Crystal; Space group; System; Method; V/N [Å³/atom]
orthorhombic HfZrNb2Si8; Imm2; -; PBEsol; 15.4
monoclinic wolframite ScNbO4; -; biaxially strained by -1% in the (001) plane; PET-OMAD-S (machine-learned potential); 11.4